Simulation summary

When an O vacancy (charge 0; 2.8 Å into the amorphous Al2O3 from the interface; nearest its centre are Al at 1.6 Å, Al at 1.7 Å and Al at 2.2 Å) in a stack of Si(001)–Al2O3 interface is calculated with PBEsol on HSE06 geometries (remark: atoms' shifts narrowly missed their lab check; one small model of the interface), the initial-state shift in the 2p binding energy of one aluminum atom caused by the defect centered 1.6 Å away is 0.19 eV, the initial-state shift in the 2p binding energy of one aluminum atom caused by the defect centered 1.7 Å away is -0.23 eV, the initial-state shift in the 2p binding energy of one aluminum atom caused by the defect centered 2.2 Å away is 0.17 eV, the initial-state shift in the 1s binding energy of one oxygen atom caused by the defect centered 2.3 Å away is 0.52 eV, the initial-state shift in the 1s binding energy of one oxygen atom caused by the defect centered 2.4 Å away is 0.45 eV and the initial-state shift in the 1s binding energy of one oxygen atom caused by the defect centered 2.6 Å away is 0.06 eV.
When H2* dissociation to 2 H* on Al3Ti(110) (Al-terminated, 8.6 I/nm² precoverage) (surface cell area 1.4 nm²) is calculated with r2SCAN+rVV10//rev-vdW-DF2 (remark: the same calculation in rev-vdW-DF2 missed its lab check on clean surfaces' barriers; the surface itself rearranges; the layer rearranges into a lower form than its reference; the layer has a lower arrangement that the search missed; counts from the reactant's rearranged layer; the top may be too high, as its layer is in a higher form than the reactant's; the search may have missed a lower arrangement of the layer; may include a further rebuilding of the surface; a lower path may have been missed; DFT didn't follow the whole path), the reaction barrier measured from the adsorbed reactant is 1.33 eV.
We ran r2SCAN+rVV10//rev-vdW-DF2 on the reaction TiCpCl3* → TiCpCl2* + Cl* on Si-terminated C54-TiSi2(111) precovered with 7.3 CH3 per nm² (surface cell area 1.36 nm²) (remark: the same calculation in rev-vdW-DF2 missed its lab check on clean surfaces' barriers; the surface itself rearranges; the layer rearranges into a lower form than its reference; the barrier may be too high, as the path starts above the reactants' lowest state; counts from the reactant's rearranged layer; the top may be too high, as its layer is in a higher form than the reactant's; may include a further rebuilding of the surface) and found that its reaction barrier measured from the adsorbed reactant is 1.04 eV.
When the band of the antisymmetric Si-Cl stretch of Cl bonded to Si (2 modes per cell) at the reacting site after the step SiHCl3(g) → SiCl3* + H* (at the two atoms of one dimer (bare Si and bare Ge)) on silicon (001) (clean, 2x1 reconstruction) (cell area 2.4 nm²) is calculated with DFT (PBEsol) (remark: not checked against measurements; the product may have lower forms), the IIR per cell (E ⊥ surface) is 39 km/mol.